We ran B3LYP-D4/C-PCM with no outer waters on aqueous [AuCl(H2O)3]²⁺ (square planar, singlet) and found that its bond distance R(Au–Cl) is 2.270 angstrom, its shortest Au–OH2 bond length is 2.015 angstrom and its longest Au–O(H2O) bond is 2.074 angstrom.